Simulation summary

crystal & case & method & remark & initial-state chemical shift of the O 1s binding energy from its mean in the defect-free film [eV] & ΔE$_B$(O 1s, initial state) with respect to the same site in the defect-free cell [eV] \\
\hline
a-InGaZnO$_4$ (cooling rate 3 K/ps) & O atom (bonded to 1 In, 2 Ga and 1 Zn; 2.62 Å from the defect) at interstitial H (charge -1; as H on metal; nearest metals Ga at 1.6 Å, Zn at 1.8 Å, Zn at 2.5 Å, Ga at 2.6 Å and Zn at 2.7 Å) & r²SCAN & not checked against measurements; a learned potential made the glass; usually not the lowest form at this charge; without the cell's charged background, about 0.2 eV higher per unit of positive charge; with the core hole its sign may differ & 0.05 & 0.08 \\